Simulation summary

## an O vacancy holding two H in amorphous In-Ga-Zn oxide (In:Ga:Zn = 4:2:3)
HISS results
remark: a learned potential made the glass; not checked against measurements; in r2SCAN it would probably ionise first at some sites; a larger cell would probably lower r2SCAN's barrier at some sites
σ over sites of the lowest single-hop ΔE‡ for 2 M–H → M–H + OH at q = 0: 0.47 eV

## interstitial hydrogen in amorphous indium zinc oxide (In:Zn = 1:3)
DD-PBE0 results
remark: a learned potential made the glass; not checked against measurements; in r2SCAN it would probably ionise first at some sites; a larger cell would probably lower r2SCAN's barrier at some sites
spread (1σ) over sites in the smallest single-hop diffusion barrier of H among the cations, charge state -1: 0.37 eV